Calculated properties

| Compound | Space group | Method | Lowest ω<sub>opt</sub>(Γ) (< 0 if imaginary) [cm⁻¹] |
|---|---|---|---|
| SnSi<sub>4</sub>C<sub>5</sub> | #119 | GFN1-xTB (tight binding) | 119.6 |
| Mg<sub>2</sub>HfZrO<sub>6</sub> | #123 | GGA-PBE | -252.8 |